DFT results

When SeO2 [P212121] is calculated with MGGAC, the computed band gap is 4.21 eV.